Computed values

Crystal; Symmetry; Functional; Result
GaTaY; P4/nmm, #129; r2SCAN; total DOS at the Fermi energy calculated with SOC 0.37 per eV per atom
Ca2AgAu2; P4/mbm; r2SCAN; total DOS at the Fermi energy calculated with SOC 0.33 per eV per atom
AgPt5Si; P4/mmm, #123; r2SCAN; total DOS at the Fermi energy calculated with SOC 0.66 per eV per atom
TaW2Fe9; R-3m; r2SCAN; "total DOS at the Fermi energy calculated with SOC 0.82 per eV per atom; cohesive energy per atom with spin-orbit coupling (SOC) 5.17 eV per atom"
AuRbTe; P63/mmc, #194; r2SCAN+rVV10; total DOS at the Fermi energy calculated with SOC 0.018 per eV per atom
Nb4Pt3Rh; P4/mmm, #123; r2SCAN; "total DOS at the Fermi energy calculated with SOC 0.65 per eV per atom; cohesive energy per atom with spin-orbit coupling (SOC) 6.40 eV per atom"
MgScSn3; Pbcm, #57; r2SCAN; total DOS at the Fermi energy calculated with SOC 0.44 per eV per atom
Fe2NiAuN; P4/mmm; r2SCAN; total DOS at the Fermi energy calculated with SOC 0.40 per eV per atom
Al2HfIr2Mn2Ta; P-4m2, #115; r2SCAN; "total DOS at the Fermi energy calculated with SOC 0.54 per eV per atom; cohesive energy per atom with spin-orbit coupling (SOC) 5.62 eV per atom"
S8Ta3W; Imm2, #44; r2SCAN+rVV10; "total DOS at the Fermi energy calculated with SOC 0.26 per eV per atom; cohesive energy per atom with spin-orbit coupling (SOC) 5.80 eV per atom"
Bi5InSr2; I4/mmm, #139; r2SCAN+rVV10; total DOS at the Fermi energy calculated with SOC 0.64 per eV per atom
Au8In2Mg; C2/m, #12; r2SCAN; total DOS at the Fermi energy calculated with SOC 0.25 per eV per atom
AuNb2Ru; I4/mmm, #139; r2SCAN; total DOS at the Fermi energy calculated with SOC 0.75 per eV per atom
ThRuAsN; P4/nmm; r2SCAN; total DOS at the Fermi energy calculated with SOC 0.24 per eV per atom
PtCrSe4; C2/m; r2SCAN+rVV10; total DOS at the Fermi energy calculated with SOC 0.35 per eV per atom
CCoSi2WY2; Cm, #8; r2SCAN; "total DOS at the Fermi energy calculated with SOC 0.58 per eV per atom; cohesive energy per atom with spin-orbit coupling (SOC) 5.91 eV per atom"